LAK on r2SCAN geometries gives an In atom (bonded to 6 O at 2.10 to 2.33 Å) in amorphous In-Ga-O with In:Ga = 2:1 (pristine structure from quench run 4) (remark: such values missed their lab check, which had only other elements; a learned potential made the glass) a ¹¹⁵In NMR quadrupolar coupling parameter C_Q of -147 MHz.
HSE06 on r2SCAN geometries predicts that an In atom (bonded to 5 O; to 6 O without the defect; 2.15 Å from the defect) at an O vacancy (charge 0; the missing O was bonded to 3 In and 1 Zn; nearest metals In at 2.0 Å, In at 2.2 Å, In at 2.5 Å, Zn at 3.3 Å and In at 3.5 Å) in amorphous In-Zn-O with In:Zn = 5:1 (remark: such values missed their lab check, which had only other elements; a learned potential made the glass; it may ionize in a larger cell) has a ¹¹⁵In NMR quadrupolar coupling parameter C_Q of -234 MHz.
HSE06 on r2SCAN geometries predicts that an In atom (bonded to 4 O and 1 H; to 5 O without the defect; 1.99 Å from the defect) at interstitial H (charge -1; as H on metal; nearest metals Zn at 1.7 Å, In at 2.0 Å, Ga at 3.0 Å, In at 3.3 Å and Zn at 3.4 Å) in amorphous In-Ga-Zn oxide (In:Ga:Zn = 3:2:1) (remark: such values missed their lab check, which had only other elements; a learned potential made the glass; usually not the lowest form at this charge; includes a lasting rearrangement of the glass) has a ¹¹⁵In NMR quadrupolar coupling parameter C_Q of 226 MHz.
r²SCAN predicts that an In atom (with a share of the trapped electrons; neighbours O at 2.18, 2.21, 2.24 and 2.31 Å; nearest metal In at 2.81 Å; 2.14 Å from the defect) at an O vacancy holding one H (charge -1; as H on metal; the missing O was bonded to 3 In and 1 Zn; nearest metals In at 1.9 Å, In at 2.1 Å, In at 2.6 Å, Zn at 2.7 Å and In at 2.9 Å) in amorphous In-Zn-O with In:Zn = 2:1 (remark: such values missed their lab check, which had only other elements; a learned potential made the glass; it may ionize in a larger cell; metals trap two of the electrons, and in HSE06 such forms are almost never as stable as charge +1; the sign means little, as η is near 1) has a ¹¹⁵In NMR quadrupolar coupling parameter C_Q of -100 MHz and an asymmetry ηQ of the quadrupole coupling tensor of 0.97.
HSE06 on r2SCAN geometries predicts that an In atom (neighbours O at 2.07, 2.09, 2.13, 2.16 and 2.17 Å; nearest metal Zn at 3.21 Å; 2.67 Å from the defect) at interstitial H (charge +1; as a hydroxyl; nearest metals In at 2.7 Å, In at 2.7 Å, In at 2.9 Å, Zn at 3.1 Å and In at 3.1 Å) in amorphous 10:1:1 indium-gallium-zinc oxide (remark: such values missed their lab check, which had only other elements; a learned potential made the glass; the sign means little, as η is near 1) has a ¹¹⁵In NMR quadrupolar coupling parameter C_Q of -62 MHz and an asymmetry ηQ of the quadrupole coupling tensor of 0.95.